DFT results

* a-InGaZnO₄ at a low density of 5.53 g/cm³, In atom (neighbours O at 2.09, 2.10, 2.23 and 2.31 Å; nearest metal In at 3.10 Å; 1.72 Å from the defect) with the most spin in its sphere at an O vacancy holding one H (charge 0; as H on metal; the missing O was bonded to 2 In and 1 Ga; nearest metals In at 1.7 Å, In at 2.1 Å, Ga at 2.9 Å, Zn at 3.0 Å and Ga at 3.1 Å): LAK on r2SCAN geometries (remark: not checked against measurements; a learned potential made the glass; it may ionize in a larger cell; the isotropic part lacks core polarization; this form is never the stable one in HSE06) ¹¹⁵In isotropic hyperfine coupling constant 4535 MHz, principal ¹¹⁵In hyperfine coupling constant of least magnitude 4431 MHz, intermediate-magnitude principal value of the ¹¹⁵In hyperfine tensor 4436 MHz, principal ¹¹⁵In hyperfine coupling constant of greatest magnitude 4738 MHz
* In-Zn-O in the amorphous phase (In:Zn at. ratio 2:1), In atom (neighbours O at 2.11, 2.14 and 2.19 Å; H at 1.91 Å; nearest metal Zn at 3.06 Å; 1.91 Å from the defect) with the most spin in its sphere at an O vacancy with one H 3.6 Å away (charge 0; as H on metal; the missing O was bonded to 3 In; the metals nearest to the vacant site are In at 2.0 Å, In at 2.0 Å, In at 2.7 Å, In at 3.4 Å and In at 3.5 Å): HSE06 on r2SCAN geometries (remark: not checked against measurements; a learned potential made the glass; it may ionize in a larger cell; this method's Ga and In couplings were 30 to 70% too small in two measured radicals; the isotropic part lacks core polarization; this form is never the stable one in HSE06) ¹¹⁵In isotropic hyperfine coupling constant 2604 MHz, principal ¹¹⁵In hyperfine coupling constant of least magnitude 2513 MHz, intermediate-magnitude principal value of the ¹¹⁵In hyperfine tensor 2515 MHz, principal ¹¹⁵In hyperfine coupling constant of greatest magnitude 2782 MHz
* amorphous InGaZnO_x (In/Ga/Zn molar ratio 1/1/2), In atom (neighbours O at 2.11, 2.16 and 2.18 Å; H at 2.05 Å; nearest metal Zn at 2.78 Å; 1.63 Å from the defect) with the most spin in its sphere at an O vacancy holding one H (charge 0; as H on metal; the missing O was bonded to 1 In, 1 Ga and 2 Zn; nearest metals In at 1.6 Å, Zn at 2.3 Å, Zn at 2.4 Å, Ga at 2.4 Å and Ga at 3.5 Å): LAK on r2SCAN geometries (remark: not checked against measurements; a learned potential made the glass; the isotropic part lacks core polarization; this form is never the stable one in HSE06) ¹¹⁵In isotropic hyperfine coupling constant 3897 MHz, principal ¹¹⁵In hyperfine coupling constant of least magnitude 3813 MHz, intermediate-magnitude principal value of the ¹¹⁵In hyperfine tensor 3827 MHz, principal ¹¹⁵In hyperfine coupling constant of greatest magnitude 4051 MHz
* In-Ga-O in the amorphous phase (In:Ga at. ratio 3:1), In atom (neighbours O at 2.09, 2.10, 2.12 and 2.14 Å; nearest metal Ga at 3.00 Å; 2.56 Å from the defect) at an O vacancy with one H 3.9 Å away (charge 0; as H on metal; the missing O was bonded to 1 In and 2 Ga; the metals nearest to the vacant site are Ga at 1.4 Å, In at 2.2 Å, In at 2.5 Å, In at 2.6 Å and In at 3.6 Å): HSE06 on r2SCAN geometries (remark: not checked against measurements; a learned potential made the glass; this method's Ga and In couplings were 30 to 70% too small in two measured radicals; the isotropic part lacks core polarization; this form is never the stable one in HSE06) ¹¹⁵In isotropic hyperfine coupling constant 275 MHz, principal ¹¹⁵In hyperfine coupling constant of least magnitude 255 MHz, intermediate-magnitude principal value of the ¹¹⁵In hyperfine tensor 255 MHz, principal ¹¹⁵In hyperfine coupling constant of greatest magnitude 314 MHz